First-principles data

r²SCAN+rVV10 gives MoPt$_{3}$P$_{5}$ in Pca2$_{1}$ a ρ$_{calc}$ of 9.96 g/cm^3, an energy above the convex hull of competing phases of 98 meV per atom, a cohesive energy of 5.31 eV atom⁻¹ and a D(E$_{F}$) of 0.19 per eV per atom. r²SCAN+rVV10 predicts that BiSbS in P-3m1 has a net magnetic moment μ of 0.00 μ_B/atom.